{"compound": "ordered Mg₀.₅Cd₀.₅Se", "space_group": "R3m, rhombohedral", "system": "+1% biaxial strain in (101̄0), no Poisson relaxation", "method": "DFT (PBE)", "lowest optical phonon frequency at Γ (imaginary shown as negative) [cm^-1]": 46.29}
{"compound": "InBNAs", "space_group": "Pmm2, orthorhombic", "method": "DFT (PBE)", "density of states N(E) averaged over approximately EF ± 0.2 eV [states/eV per atom]": 0.271, "Fermi velocity averaged over the Fermi surface [10⁵ m/s]": 6.611}
{"compound": "TaMoS₃Se", "space_group": "P3m1, trigonal", "method": "r2SCAN meta-GGA", "calculated energy gap [eV]": 0.00}
{"compound": "Mn₂V₂CrO₈", "space_group": "Cmce, orthorhombic", "method": "PBE+U", "net magnetic moment μ [μ_B/atom]": 0.46}